With HSE06 hybrid DFT, we obtain for missing O atom with 2 F atoms added, near the boundary of amorphous HfO<sub>2</sub> on amorphous InGa<sub>3</sub>Zn<sub>2</sub>O<sub>8</sub> (6.3 Å into the amorphous InGa3Zn2O8 from interface 1) (remark: one site in one model; a nearby site is lower; a lower state of another sort isn't counted; a lower structure may be missing; not checked against measurements) an energy gained by binding 2 separate interstitial F atoms from 5.4 Å into a-InGa<sub>3</sub>Zn<sub>2</sub>O<sub>8</sub> (positive if bound), E<sub>F</sub> at the top of the a-InGa<sub>3</sub>Zn<sub>2</sub>O<sub>8</sub> valence band of 3.55 eV and an interstitial-F binding energy (positive if bound) relative to 2 separate F_i 5.4 Å into amorphous InGa<sub>3</sub>Zn<sub>2</sub>O<sub>8</sub>, Fermi energy at the a-InGa<sub>3</sub>Zn<sub>2</sub>O<sub>8</sub> gap center of 3.55 eV.